First-principles data

formula; system; theory; remark; result
crystalline Ta3HfN4 on amorphous Al2O3 with 2 O/nm² between them; -; r2SCAN; "a learned potential made the glass; this method failed its lab check"; effective gate work function φm,eff 5.441 eV
Cu3Au(111) on SnO2-ended BaSnO3(001) (cubic perovskite structure); -; r²SCAN+rVV10; this method failed a lab check: a work of adhesion's change between two substrates; "W_sep 1.48 J/m2; work of adhesion Wad (at most 2γ_metal) 1.48 J/m2; equilibrium contact angle 95 deg"
a-Al2O3 covered by largely disordered HfNi, interfacial oxygen 4.5 nm⁻²; -; r²SCAN with HSE06 band edges; "a learned potential made the glass; doubtful"; p-type SBH 4.508 eV
monolayer GaS on PtTe; -; r²SCAN+rVV10; -; "Wad (unrelaxed) 0.259 J/m2; interlayer spacing at the contact 3.505 Å; work function Φ of the contact 4.779 eV; vacuum level (VL) shift due to the added sheet -0.072 eV"
NiGe(001) [Pnma]/YSb(100) [Fm-3m] interface; -; r²SCAN+rVV10; -; "W_sep 1.20 J/m2; closest atomic contact across the interface 2.59 Å; CPD 0.45 eV"
SrMg2As2(0001) [P-3m1]/ZnS(110) [F-43m] heterojunction; -; r²SCAN+rVV10 with HSE06 band edges; -; "VBO (SrMg2As2 − ZnS) 1.26 eV; CBO (SrMg2As2 − ZnS) -0.28 eV"
SrCaSn(100) [Pnma]/BeS(110) [F-43m] heterojunction; -; r²SCAN+rVV10 with HSE06 band edges; -; "VBO (SrCaSn − BeS) 3.02 eV; CBO (SrCaSn − BeS) -0.44 eV"
V2Ga5 contact to AlGaSb2(001); -; r²SCAN with HSE06 band edges; this method failed its lab check; "n-type SBH 0.56 eV; p-type SBH 0.29 eV"
TiNi2Ga contact to InAlAs2(001); -; r²SCAN with HSE06 band edges; this method failed its lab check; "n-type SBH 0.39 eV; p-type SBH 0.97 eV"
TiGe2(010) [Fddd]/MgPdF6(0001) [R-3] interface; -; r²SCAN+rVV10; -; "closest atomic contact across the interface 1.80 Å; interface dipole potential step ΔV -4.31 eV"
HfS2(0001) [P-3m1] covered by Li(111) [Im-3m]; -; r²SCAN+rVV10 with HSE06 band edges; this method failed a lab check: a barrier's change between two metals on one substrate; "n-type SBH 0.21 eV; p-type SBH 1.63 eV"
TiN(001) on a MgSiN2(010) substrate; -; r²SCAN+rVV10; this method failed its lab check; "W_sep 1.23 J/m2; work of adhesion Wad (at most 2γ_metal) 1.23 J/m2; equilibrium contact angle 108 deg"
a-BTaO4/single-layer WS2 interface; -; r2SCAN; "a learned potential made the glass; this method failed its lab check"; "density of the insulating layer 4.902 g cm⁻³; optical dielectric constant of the insulator 3.141"
a-HfSiO4 covered by RuY; -; r²SCAN with HSE06 band edges; "a learned potential made the glass; doubtful"; p-type SBH 4.887 eV
Ba2TiO4(10-1) [P21/c] covered by ZrB12(110) [Fm-3m]; -; r²SCAN+rVV10 with HSE06 band edges; this method failed a lab check: a barrier's change between two metals on one substrate; "n-type SBH 1.18 eV; p-type SBH 4.58 eV"
MgSe/Hg0.25Cd0.75S0.875Te0.125 interface on a (001) InP substrate; -; HSE06 with spin–orbit coupling; -; "CBO (Hg0.25Cd0.75S0.875Te0.125 − MgSe) -1.491 eV; VBO (MgSe − Hg0.25Cd0.75S0.875Te0.125) -0.824 eV; calculated band gap of MgSe 3.524 eV; calculated band gap of Hg0.25Cd0.75S0.875Te0.125 1.208 eV"
C(110) [Fd-3m]/As2Se3(010) [P21/c] interface; -; r²SCAN+rVV10; -; closest atomic contact across the interface 2.03 Å
Y2GeO5(20-1) [C2/c]/CaF2(110) [Fm-3m] interface; -; r²SCAN+rVV10; -; "W_sep 0.99 J/m2; closest atomic contact across the interface 2.14 Å; interface dipole potential step ΔV 1.58 eV"
InAsP (P content 12.5%)/InP interface on a (001) AlAs0.4375Sb0.5625 substrate; -; HSE06 with spin–orbit coupling; -; "CBO (InP − InAs0.875P0.125) 0.406 eV; VBO (InAs0.875P0.125 − InP) 0.430 eV; calculated band gap of InAs0.875P0.125 0.440 eV; calculated band gap of InP 1.276 eV"
Sn_Ge at the GaAs/Ge(110) heterointerface; impurity sheet density 1.46×10¹⁴ cm⁻²; HSE06; -; "interface segregation energy E_seg with respect to bulk Ge -0.09 eV; shift in band alignment of GaAs with respect to germanium 0.01 eV"
Ti2AlC(0001) [P63/mmc]/Ga2AsP(112) [P-4m2] [zincblende (110)] interface; -; r²SCAN+rVV10; this method failed a lab check: work of separation; W_sep 3.27 J/m2
P63/mmc NiAs(10-10) on F-43m GaSb(110); -; r²SCAN+rVV10 with HSE06 band edges; this method failed a lab check: a barrier's change between two metals on one substrate; "n-type SBH 0.58 eV; p-type SBH 0.03 eV"
single-layer BiOBr/ZrSiTe; -; r²SCAN+rVV10 with HSE06 band edges; this method failed a lab check: a barrier's change between two contacts, against spectra; p-type SBH 3.06 eV
AlGaN (Al content 75%)/InAlN (In content 31.25%) interface on a (0001) GaN substrate; -; HSE06 with spin–orbit coupling; -; "CBO (In0.3125Al0.6875N − Al0.75Ga0.25N) -1.167 eV; calculated band gap of Al0.75Ga0.25N 4.544 eV; calculated band gap of In0.3125Al0.6875N 2.908 eV"
In(101) on a NaTaO3(001) substrate; -; r²SCAN+rVV10 with HSE06 band edges; -; n-type SBH 0.14 eV
GaGeTe/WSi2N4 van der Waals heterostructure; -; r²SCAN+rVV10 with HSE06 band edges; this method failed a lab check: barrier for holes; VBO (WSi2N4 − GaGeTe) -0.407 eV
WS2/WSe2 van der Waals heterostructure; -; r²SCAN+rVV10 with HSE06 band edges; -; CBO (WS2 − WSe2) -0.280 eV
Ag3Sb on CdTe(001); -; r²SCAN with HSE06 band edges; this method failed its lab check; "n-type SBH 0.65 eV; p-type SBH 0.59 eV"
MgF2(110) [P42/mnm]/SnO2(100) [P42/mnm] heterojunction; -; r²SCAN+rVV10 with HSE06 band edges; -; "VBO (MgF2 − SnO2) -1.87 eV; CBO (MgF2 − SnO2) 4.90 eV"
crystalline Zr3VN4 on amorphous ZrO2; -; r2SCAN; "a learned potential made the glass; this method failed its lab check"; effective gate work function φm,eff 3.549 eV
HfTe2(0001) [P-3m1]/PbS(110) [Fm-3m] interface; -; r²SCAN+rVV10; -; "closest atomic contact across the interface 3.46 Å; interface dipole potential step ΔV 0.27 eV"
GeSn (Sn content 9.375%)/ZnS0.5Se0.4375Te0.0625 interface on a (110) GaAs substrate; -; HSE06 with spin–orbit coupling; this method failed a lab check: barrier for electrons; CBO (ZnS0.5Se0.4375Te0.0625 − Ge0.90625Sn0.09375) 0.179 eV